Computed values

Q: What does PBEsol on r2SCAN+rVV10 geometries give for perovskite SrZrO3 with 2 Sc for Zr and 1 O vacancy in 8 formula units (lowest arrangement found, stress-free, space group Pm, pseudocubic axes a ≤ b ≤ c) (remark: not checked against measurements)?
A: The average Born effective charge of Sc along the a axis is 2.80 e, the bb component of the Born effective charge tensor averaged over Sc sites is 4.45 e, the site-averaged BEC of Sc along c is 4.50 e, the average Born effective charge of O along the a axis is -2.66 e, the bb component of the Born effective charge tensor averaged over O sites is -2.74 e and the site-averaged BEC of O along c is -2.75 e.

Q: What does PBEsol on r2SCAN+rVV10 geometries give for TiO2 in the rutile structure with Ti partially replaced by Sc and V (1 and 1, respectively, in 16 formula units) (lowest arrangement found, stress-free, space group Cm, the ideal rutile cell's axes a ≤ b) (remark: not checked against measurements)?
A: The average Born effective charge of Sc along the a axis is 4.10 e, the bb component of the Born effective charge tensor averaged over Sc sites is 4.10 e, the site-averaged BEC of Sc along c is 5.61 e, the average Born effective charge of O along the a axis is -3.02 e, the bb component of the Born effective charge tensor averaged over O sites is -3.02 e and the site-averaged BEC of O along c is -3.65 e.